| Compound | Symmetry | Case | Method | Remark | Result |
|---|---|---|---|---|---|
| Pt-Al-Ga compound Pt12AlGa3 | P-42m, tetragonal | - | PBEsol | - | average DOS within approximately ±0.4 eV of the Fermi level 0.529 states/eV per atom; E_mix (ref. Pt3Al and Pt3Ga, both I4/mcm) -0.091 meV/atom |
| titanium nickel antimonide TiNi12Sb3 | P4/mmm, tetragonal | - | LDA | - | average DOS within approximately ±0.4 eV of the Fermi level 0.667 states/eV per atom |
| Ag-Al compound Ag5Al3 | R3m, rhombohedral | indium at the silver position (site 4 of 5), sublattice concentration 1/20 | WC | - | average DOS within approximately ±0.4 eV of the Fermi level 0.284 states/eV per atom |
| Ti2V2GeSi | P4mm, tetragonal | - | HSE06 | - | average DOS within approximately ±0.4 eV of the Fermi level 0.426 states/eV per atom |
| Nb-Ru-Ni-Al compound NbRuNiAl | I-4m2, tetragonal | neutral aluminum on the nickel site, 32-atom supercell | HSE06 | - | average DOS within approximately ±0.4 eV of the Fermi level 0.349 states/eV per atom |
| Ca-Hf-Zr-Ir compound Ca2Hf3ZrIr4 | C222, orthorhombic | - | BEEF-vdW | - | average DOS within approximately ±0.4 eV of the Fermi level 0.628 states/eV per atom; E_mix (ref. CaHf2Ir2 and CaZr2Ir2, both I4/mmm) 0.702 meV/atom |
| Ir-Ni-Cu-Au compound Ir2Ni10Cu3Au | Pmmm, orthorhombic | - | r2SCAN | - | average DOS within approximately ±0.4 eV of the Fermi level 1.036 states/eV per atom |
| YAl4Sn | F-43m | neutral Sn vacancy, 48-atom cell | HSE06 | - | average DOS within approximately ±0.4 eV of the Fermi level 0.505 states/eV per atom |
| Pt-Pd-Ag compound PtPd5Ag4 | P4/mmm, tetragonal | lithium at the palladium position (site 1 of 3), sublattice concentration 1/20 | r2SCAN | doubtful: a missing or small moment may come from starting with too little spin, or none | average DOS within approximately ±0.4 eV of the Fermi level 0.709 states/eV per atom |
| titanium molybdenum niobium selenide TiMo2NbSe8 | Pmm2, orthorhombic | - | r2SCAN | - | average DOS within approximately ±0.4 eV of the Fermi level 0.546 states/eV per atom |
| YPt3P | I4mm | - | PBEsol | - | average DOS within approximately ±0.4 eV of the Fermi level 0.396 states/eV per atom |
| zirconium lead telluride Zr5Pb3Te | P6_3/mcm, hexagonal | - | HSE03 | - | average DOS within approximately ±0.4 eV of the Fermi level 0.407 states/eV per atom |